Calculated properties

Calculations on cadmium orthotellurate (R3) with r2SCAN meta-GGA yield a density of 7.21 g/cm³, an energy above competing phases of 12 meV/atom and a cohesive energy of 3.55 eV/atom. With DFT (PBEsol), we obtain for Na5Ni2Sn5As6 (P3m1) a density of 4.97 g/cm³ and a states at Fermi level of 0.27 per eV per atom.